First-principles data

| Compound | Symmetry | Case | Theory | Remark | Result |
|---|---|---|---|---|---|
| reaction Al(iPr-amd)* → Al* + iPr-amd* on Al/Co-terminated CoAl(110) | - | iPr-amd: N,N'-diisopropylacetamidinate | optB88-vdW//rev-vdW-DF2 | the same calculation in rev-vdW-DF2 missed its lab check; the program warned about an electronic state; DFT didn't follow the whole path | activation barrier from the adsorbed reactant 2.07 eV |
| bare CoSi2(111), ending in a Si-Co-Si trilayer | - | C atom (bonded to 3 H and C; one of 6 alike) of intact adsorbed SiH2(NHtBu)2, coverage 0.91 per nm² | RPBE ΔSCF on r2SCAN+rVV10 geometries | not checked against measurements; at best metastable, as a reacted form is lower | core-level C 1s binding-energy shift (relative to C bonded to 3 H and C in gaseous SiH2(NHtBu)2, after adding the adsorbate-free surface's work function) -0.50 eV |
| amorphous InGaZnO4 of low density (5.53 g/cm³) | - | O atom (bonded to 2 Ga and 1 Zn; 2.92 Å from the defect) at an O vacancy holding two H (charge +2; as one H on metal and a hydroxyl; the missing O was bonded to 2 In and 1 Zn; nearest metals In at 2.1 Å, In at 2.1 Å, Zn at 2.6 Å, Zn at 3.6 Å and Zn at 3.6 Å) | LAK on r2SCAN geometries | such values missed their lab check; a learned potential made the glass | quadrupole coupling C_Q of ¹⁷O 4.72 MHz |
| Si2N2O | Cmc21 | N on O's site, charge +1, spin 1, about Cs symmetry | HSE06 | such values missed their lab check; HSE06, which gave the structure, may spread the hole too far; not corrected for spin contamination | zero-field splitting D (spin-spin part only) 38802 MHz; size of the zero-field splitting E (spin-spin part only) 200 MHz |
| free pair of neutral vanadium and lead atoms | - | lowest electronic state found, relative to the separate atoms | scalar-relativistic PBE0 | not checked against measurements; lacks spin-orbit coupling, which matters here | interaction energy (1 Å apart) 189.8 eV; interaction energy (1.1 Å apart) 126.9 eV; interaction energy (1.2 Å apart) 85.53 eV; interaction energy (1.3 Å apart) 57.04 eV; interaction energy (1.4 Å apart) 37.81 eV; interaction energy (1.5 Å apart) 25.01 eV |
| In-substituted wurtzite AlN (33.3% cation-site substitution) | - | stress-free, one quasi-random Al32In16N48 cell | HSE06 | the same calculation in r2SCAN+rVV10 missed its lab check | optical permittivity perpendicular to c 4.81; optical permittivity along c 5.00 |
| H2 adsorbed on Ni-terminated δ-Ni2Si(100) (axes b < a < c) | - | - | detailed balance with unit sticking on rev-vdW-DF2 | this method missed its lab check on binding energies | log10 of the desorption rate constant in s⁻¹ (200 °C) 9.0; log10 of the desorption rate constant in s⁻¹ (300 °C) 9.9; log10 of the desorption rate constant in s⁻¹ (400 °C) 10.6 |
| reaction HCHO(a) → CH2(a) + O(a) on Al-terminated γ-TiAl(110) | - | - | optB88-vdW//rev-vdW-DF2 | the same calculation in rev-vdW-DF2 missed its lab check; a structure isn't fully relaxed | activation barrier from the adsorbed reactant 0.62 eV; energy of the transition state relative to the gas-phase reactant -1.63 eV |
| low quartz (SiO2) | - | Cr atom occupying a Si lattice site (CrSi), charge +1, spin 1/2, about C2 symmetry, nucleus: Si with 4 O at 1.59 to 1.69 Å, 3.15 Å from the atom with the most spin, mean of 2 alike | PBEsol on HSE06 geometries | - | net spin on the atom (in its Voronoi cell) 0.005 electrons |
| orthorhombic (Pca2_1) Hf0.5Zr0.5O2(001) ferroelectric capacitor with Ti-terminated TiN(111) electrodes at zero bias | - | 8 cation planes thick, ordered alloy, rock-salt TiN strained to fit the film, abrupt single-domain model, polarization counted from cubic fluorite, with 1/2 O removed for each outermost cation at its top interface, polarized toward the top interface | spin-polarized r2SCAN+rVV10 on geometries relaxed without spin | not checked against measurements; the film became distorted at an interface; the reference film became distorted at an interface; includes any change in the interface's reconstruction | energy change from the stoichiometric interface (relative to O2 at 0 K, uncorrected) 5.69 eV per O removed |
| reaction of adsorbed hfac with adsorbed HCOOH to give adsorbed Hhfac and adsorbed HCOO on Ir(111) | - | Hhfac: hexafluoroacetylacetone (enol), hfac: hexafluoroacetylacetonate | harmonic transition-state theory on optB88-vdW//rev-vdW-DF2 | the same calculation in rev-vdW-DF2 missed its lab check on barriers; a lower minimum lies just before the saddle | log10 of the forward rate constant in s⁻¹ (200 °C, per site at unit coverages) 13.0; log10 of the forward rate constant in s⁻¹ (300 °C, per site at unit coverages) 13.1; log10 of the forward rate constant in s⁻¹ (400 °C, per site at unit coverages) 13.1 |
| dissociative electron attachment to gas-phase PCl3 yielding Cl⁻ and PCl2 | - | - | PBE0-D3(BJ)//ωB97X-D3(BJ) | not checked against measurements | thermochemical threshold energy at 0 K -0.28 eV |
| Si-N bond breaking by HF2⁻ (aqueous, SiO_xN_y cluster model Si(OSiH3)(NH2)2-NHSiH3) | - | 3 further explicit waters, etchant at 1 mol/L, associative path | ωB97M-V/C-PCM//B3LYP-D4 | this method missed its lab check; probably overstates the barrier, as another protonated group would leave first; ωB97M-V's Si-N barriers are far below those from measured etch rates | Gibbs energy barrier at 25 °C (largest rise from the reactants or any minimum reached first) 82.1 kJ/mol; log10 of the Eyring rate per bond in s⁻¹ (25 °C, 1 mol/L of etchant) -1.6 |
| an isolated pair of neutral H and K atoms | - | lowest electronic state found, the interaction energy over the bare nuclei's repulsion | scalar-relativistic r2SCAN | not checked against measurements | screening function (0.25 Å apart) 0.306; screening function (0.3 Å apart) 0.262; screening function (0.35 Å apart) 0.223; screening function (0.4 Å apart) 0.188; screening function (0.45 Å apart) 0.158; screening function (0.5 Å apart) 0.132 |
| gas-phase reaction e + CHF2OCH3 → CH3OCF2 + H⁺ + 2e | - | parent molecule: difluoromethyl methyl ether | PBE0-D3(BJ)//ωB97X-D3(BJ) | - | thermochemical threshold energy at 0 K 17.83 eV |
| CaNi2Si2 | No. 139 | averaged over orientations, single crystal with fully diffuse surfaces | PBEsol + a Boltzmann size-effect model | not checked against measurements; its bulk resistivity comes from a calculation that missed its lab check | thin-film resistivity at 295 K (5 nm thick) 21.6 μΩ cm; thin-film resistivity at 295 K (10 nm thick) 17.0 μΩ cm; thin-film resistivity at 295 K (20 nm thick) 14.6 μΩ cm; thin-film resistivity at 295 K (50 nm thick) 13.2 μΩ cm |
| β-Si3N4 | - | Fe_i migration, path: the lowest for long-range travel along one line, charge +1 | r²SCAN | not checked against measurements | migration barrier 0.54 eV; migration volume (positive if pressure raises the barrier) 0.7 Å³ |
| an O vacancy with added H near the interface of amorphous Al2O3 on amorphous InGaZn4O7 | - | 0.7 Å into the amorphous Al2O3 from interface 1 | TASK | one site in one model; one charge is only metastable; the passivant doesn't stay bonded at the defect; includes a wider rearrangement of the stack; its depth differs with its charge; the same calculation in HSE06 missed its lab check | transition level above valence band of amorphous InGaZn4O7 (+3/+2) 4.07 eV; transition level above valence band of amorphous InGaZn4O7 (+2/+1) -0.07 eV |
| β-Ga2O3 | C2/m | Ge on Ga's site next to a vacancy of Ga, charge -1, spin 1/2, on the Ga site with 4 O at a mean 1.84 Å and the Ga site with 4 O at a mean 1.84 Å, about Cs symmetry, nucleus: Ga with 6 O at 1.91 to 2.12 Å, 2.01 Å from the atom with the most spin | DD-PBE0 on HSE06 geometries | this charge is never the stable one; the isotropic part lacks core polarization | isotropic ⁶⁹Ga hyperfine coupling a -78.5 MHz; axial ⁶⁹Ga hyperfine coupling b (A∥ = a + 2b) 0.73 MHz |
| m-HfO2(-111) fluorinated to 18.3 F atoms/nm² | - | recoil ejection of F from the surface, kick along the outward normal to the F atom, which has 2 F-Hf bonds to the surface and lies 0.78 Å below the highest atom, 1.31 nm² cell at 0 K, one trajectory after a recoil of 8.674 eV | r2SCAN molecular dynamics | - | force pulling the F back (at 5.89 fs) 3.79 eV/Å; force pulling the F back (at 12.54 fs) 3.54 eV/Å; force pulling the F back (at 19.02 fs) 2.76 eV/Å; force pulling the F back (at 28.17 fs) 1.85 eV/Å; force pulling the F back (at 38.96 fs) 0.97 eV/Å; force pulling the F back (at 51.13 fs) 0.58 eV/Å |
| bare Au(111) | - | ordered monolayer of the thiol C2H6S (R-SH → RS* + ½ H2, R = ethyl), 4.58 molecules per nm², 1 per cell | optB88-vdW on rev-vdW-DF2 geometries | this kind of calculation missed its lab check; without the metal adatoms that real thiolates bind; such changes were mostly too negative; noisy by about 0.05 eV; without the herringbone reconstruction | change in work function on coating -1.44 eV |
| gaseous SiH2(NEt2)2 | - | name: bis(diethylamino)silane (BDEAS) | ωB97X-D3(BJ) | - | Si-H distance (center to ligand) 1.491 Å; Si-N distance (center to ligand) 1.712 Å; H-Si-H angle 111 degrees; smallest H-Si-N angle 104 degrees; largest H-Si-N angle 113 degrees; N-Si-N angle 113 degrees |
| non-crystalline In-Ga oxide of metal composition In:Ga = 1:5 | - | Ga atom (neighbours O at 1.93, 1.97, 1.98 and 2.00 Å; H at 1.62 Å; nearest metal Ga at 2.99 Å; 1.62 Å from the defect) at an O vacancy holding one H (charge -1; as H on metal; the missing O was bonded to 3 Ga; nearest metals Ga at 1.6 Å, In at 1.8 Å, Ga at 2.1 Å, Ga at 3.1 Å and Ga at 3.4 Å) | HSE06 on r2SCAN geometries | such values missed their lab check; a learned potential made the glass; metals trap two of the electrons, and in HSE06 such forms are almost never as stable as charge +1 | quadrupole coupling C_Q of ⁷¹Ga -9.0 MHz; field-gradient asymmetry η 0.42 |
| CaCu5 | P6/mmm | - | GGA-PBEsol | not checked against measurements | electron-phonon coupling constant λ 0.200; transport electron-phonon coupling constant λ_tr (along a) 0.183; transport electron-phonon coupling constant λ_tr (along c) 0.215; logarithmic average phonon energy ω_log 15.5 meV |